Calculated properties

compound  space group  method  result
Pd<sub>7</sub>MnSb<sub>2</sub>As<sub>2</sub>  #139  r2SCAN meta-GGA  electrons per atom (filled shells, Sb 5p) 3.1; band centre from the Fermi level (filled shells, Sb 5p) -3.24 eV; electrons per atom (filled shells, As 4s) 1.7; band centre from the Fermi level (filled shells, As 4s) -11.36 eV; electrons per atom (filled shells, As 4p) 3.4; band centre from the Fermi level (filled shells, As 4p) -3.74 eV
Al<sub>3</sub>Fe<sub>2</sub>La<sub>3</sub>  #12  r2SCAN meta-GGA  electrons per atom (filled shells, La 5d) 2.3; band centre from the Fermi level (filled shells, La 5d) -1.95 eV; electrons per atom (filled shells, La 4f) 0.2; band centre from the Fermi level (filled shells, La 4f) -1.25 eV; electrons per atom (filled shells, Fe 3d) 6.8; band centre from the Fermi level (filled shells, Fe 3d) -2.29 eV
C<sub>15</sub>H<sub>14</sub>FeO<sub>4</sub>  #9  r2SCAN+rVV10  electrons per atom (filled shells, Fe 3d) 6.7; band centre from the valence band top (filled shells, Fe 3d) -0.59 eV; electrons per atom (filled shells, H 1s) 0.7; band centre from the valence band top (filled shells, H 1s) -6.41 eV; electrons per atom (filled shells, C 2p) 2.7; band centre from the valence band top (filled shells, C 2p) -5.51 eV
Ba<sub>3</sub>SiO<sub>5</sub>  #215  r2SCAN meta-GGA  electrons per atom (filled shells, Ba 5p) 5.9; band centre from the valence band top (filled shells, Ba 5p) -11.37 eV; electrons per atom (filled shells, Si 3p) 0.9; band centre from the valence band top (filled shells, Si 3p) -4.09 eV; electrons per atom (filled shells, O 2p) 5.3; band centre from the valence band top (filled shells, O 2p) -2.24 eV